| crystal | case | theory | remark | result |
|---|---|---|---|---|
| Fm-3m Ir(100) on I4/mmm Ba2PbO4(001) | - | r2SCAN+rVV10 | - | shortest distance across 2.04 Å; interface dipole 3.53 eV |
| CrB₄ (001) [Pnnm]/Ta₂O₅ (100) [C2/c] junction | - | r2SCAN+rVV10 | - | shortest distance across 1.48 Å; interface dipole -0.14 eV |
| film of Nb₃Zr on a-HfO₂ | - | r2SCAN | a learned potential made the glass; this method failed a lab check: effective work function on HfO₂ | effective work function 3.622 eV |
| AgAlS₂ (110) [I4̄2d] on a MgGeP₂ (110) [I4̄2d] substrate | - | r2SCAN+rVV10 | not checked against measurements | valence offset (film less substrate) -0.63 eV; conduction offset (film less substrate) 0.21 eV |
| P-4m2 AlInAs2(100) [zincblende (110)] on I-42d AgInS2(110), fit 2 | - | r2SCAN+rVV10 | not checked against measurements | valence offset (film less substrate) 0.67 eV; conduction offset (film less substrate) 1.01 eV |
| Al (111)/TaN (001) (rock salt structure) interface | - | r2SCAN+rVV10 | - | spacing 2.10 Å |
| crystalline Ta3Ni on amorphous ZrO2 | - | r2SCAN | a learned potential made the glass | work function of the parted electrode 4.378 eV; unrelaxed work of separation 3.614 J/m² |
| HfNI/SnSe van der Waals heterostructure | - | HSE06 with r2SCAN's spin-orbit shift | - | calculated lower sheet's gap 1.510 eV; calculated upper sheet's gap 1.367 eV |
| Fm-3m Cs2TeBr6(111) on P-3m1 Ge2Sb2Te5(0001) | - | r2SCAN+rVV10 with HSE06 band edges | - | valence offset (film less substrate) -1.69 eV; conduction offset (film less substrate) 0.42 eV |
| Ru (101̄1)–1L Sb₂Te₃ interface | - | r2SCAN+rVV10 | the sheet didn't stay whole | unrelaxed work of separation 3.847 J/m²; spacing 1.938 Å; work function of the contact 5.071 eV; change of vacuum level on adding the sheet -0.449 eV |
| TiSi₂ (111) [Fddd] contact on RuGa₂ (111) [Fddd] | - | r2SCAN+rVV10 with HSE06 band edges | this method failed a lab check: a barrier's change between two metals on one substrate | electron barrier 0.57 eV; hole barrier 0.02 eV |
| Cu(001) on Si-ended W5Si3(110) (W5Si3 structure) | - | r2SCAN+rVV10 | - | work of separation 3.15 J/m²; work of adhesion (at most twice the metal's surface energy) 3.15 J/m²; contact angle 56 degrees; spacing 1.39 Å |
| Pm-3m Sr3BiN(110) on Pnma GdGaO3(100) | - | r2SCAN+rVV10 | - | work of separation 1.03 J/m²; shortest distance across 2.52 Å; interface dipole -0.86 eV |
| Sb₂Se₃ (100) [Pnma] on a Pb₂ZrTiO₆ (110) [I4mm] [perovskite (100)] substrate | - | r2SCAN+rVV10 with HSE06 band edges | - | valence offset (film less substrate) 0.24 eV |
| C49-TiSi₂(131)/Si(111):C_Si, interface site | 1.3 × 10¹⁴ atoms per square centimeter | r2SCAN | another sort of site lies lower; an idealized interface; this method failed its lab check | segregation energy (from the interior of Si) -0.51 eV; segregation energy (from the interior of C49-TiSi2) -1.01 eV; partition energy (inside C49-TiSi2 less inside Si) 0.50 eV; shift of the electron barrier (doped less clean) -0.03 eV |
| GeS (001) [Pnma]/Ag₂ZnSiO₄ (010) [Pc] junction | - | r2SCAN+rVV10 | - | work of separation 0.86 J/m²; shortest distance across 1.85 Å; interface dipole -0.48 eV |
| Zr₃Al₃C₅ (0001) [P6₃/mmc]/MoS₂ (0001) [R3m] junction | - | r2SCAN+rVV10 | this method failed a lab check: work of separation | work of separation 1.72 J/m² |
| LaZn₅ (0001) [P6/mmm]/RuAl₂ (001) [Fddd] junction | - | r2SCAN+rVV10 | this method failed a lab check: work of separation | work of separation 3.08 J/m² |
| P-3m1 CaMg2As2(0001) on P-4m2 Ga2AsP(100) [zincblende (110)] | - | r2SCAN+rVV10 with HSE06 band edges | - | valence offset (film less substrate) -0.26 eV; conduction offset (film less substrate) -0.18 eV |
| a-Be₀.₉Ti₀.₁O₁.₁ in contact with Si | - | r2SCAN with hybrid band edges | a learned potential made the glass; this method failed its lab check | electron barrier 1.553 eV; hole barrier 4.008 eV |
| a-Zn₀.₆Ba₀.₄O in contact with GaN | - | r2SCAN with hybrid band edges | a learned potential made the glass; this method failed a lab check: barrier for electrons | electron barrier 0.553 eV |
| a-Hf₀.₈Nb₀.₂O₂.₁ in contact with GaN | - | dielectric-dependent PBE0 | a learned potential made the glass | calculated insulator gap 5.551 eV |
| film of crystalline Ru₃W on a-ZrO₂, interfacial oxygen 4.5 nm⁻² | - | r2SCAN | a learned potential made the glass; this method failed its lab check | effective work function 4.550 eV |
| BaTiO₃ (110) [P4mm] on a SrCl₂ (110) [Fm3̄m] substrate | - | r2SCAN+rVV10 with HSE06 band edges | - | valence offset (film less substrate) 1.57 eV; conduction offset (film less substrate) -1.79 eV |
| Pb (111)/Ti₅Si₃ (101̄0) (Mn5Si3 type) interface | - | r2SCAN+rVV10 | - | work of separation 1.47 J/m²; work of adhesion (at most twice the metal's surface energy) 0.93 J/m²; contact angle 0 degrees; spacing 2.27 Å |
| ZnSe (110) contacted by HfGe₂ | - | r2SCAN | - | interface energy 0.41 J/m² |
| Ta₅Ge₃ (110) [I4/mcm]/InGaSb₂ (100) [P4̄m2] [zincblende (110)] junction | - | r2SCAN+rVV10 | - | shortest distance across 2.53 Å; interface dipole -0.27 eV |
| Si (111) contacted by CoSi, with H segregation | - | r2SCAN with HSE06 band edges | this method failed its lab check | electron barrier 0.55 eV; hole barrier 0.57 eV |
| stack of two CuC₂S₂O₆F₆ monolayers | - | r2SCAN+rVV10 | - | work of separation 0.17 J/m²; shear stiffness 12.3 GPa/nm; gap between the layers' outermost nuclei 2.380 Å |
| film of largely disordered CdRh on a-HfO₂, interfacial oxygen 7 nm⁻² | - | r2SCAN | a learned potential made the glass; this method failed its lab check | effective work function 5.710 eV |
| Au (111)–1L SnO interface | - | r2SCAN+rVV10 | - | unrelaxed work of separation 1.069 J/m²; spacing 2.381 Å; work function of the contact 5.172 eV; change of vacuum level on adding the sheet -1.489 eV |
| film of crystalline HfNb on a-HfO₂, interfacial oxygen 2 nm⁻² | - | r2SCAN | a learned potential made the glass; this method failed its lab check | effective work function 3.702 eV |